Computed values

hexagonal TaAlB4 in P6/mmm
functional: r2SCAN meta-GGA
mean Ta Bader volume: 11.9 Å3
mean Al Bader volume: 4.2 Å3
mean B Bader volume: 9.2 Å3

rhombohedral Na2BeSnCl6 in R3
functional: r²SCAN+rVV10
mean Na Bader volume: 9.6 Å3
mean Be Bader volume: 2.1 Å3
mean Sn Bader volume: 24.7 Å3
mean Cl Bader volume: 34.5 Å3

tetragonal SrNiPdGa2 in I-4m2
functional: r2SCAN meta-GGA
mean Sr Bader volume: 18.6 Å3
mean Ni Bader volume: 17.3 Å3
mean Pd Bader volume: 21.9 Å3
mean Ga Bader volume: 19.2 Å3

monoclinic SrCa2MoO6 in P21/c
functional: r2SCAN meta-GGA
mean Sr Bader volume: 16.3 Å3
mean Ca Bader volume: 12.1 Å3
mean Mo Bader volume: 8.4 Å3
mean O Bader volume: 14.6 Å3

cubic Mg4Pt7Ge6 in Im-3m
functional: r2SCAN meta-GGA
mean Mg Bader volume: 5.8 Å3
mean Pt Bader volume: 22.0 Å3
mean Ge Bader volume: 16.6 Å3

monoclinic Tl3Sn2TaSe6 in C2/m
functional: r²SCAN+rVV10
mean Tl Bader volume: 29.9 Å3
mean Sn Bader volume: 22.2 Å3
mean Ta Bader volume: 14.2 Å3
mean Se Bader volume: 29.7 Å3

Mg2Zr2C in R-3m
functional: r2SCAN meta-GGA
mean Mg Bader volume: 24.4 Å3
mean Zr Bader volume: 18.0 Å3
mean C Bader volume: 14.7 Å3

trigonal Mg2Ti4O9 in P-3c1
functional: r²SCAN+U
mean Mg Bader volume: 4.6 Å3
mean Ti Bader volume: 7.4 Å3
mean O Bader volume: 12.9 Å3